Calculated properties

Sc at the Σ3 (111)[1-10] symmetric tilt grain boundary in bcc Mo, one solute atom per 0.69 nm² by r2SCAN (remark: not checked against measurements) → surface binding energy of the solute relative to a substitutional site in bulk Mo, negative for binding, at the most stable site on either fracture surface -1.46 eV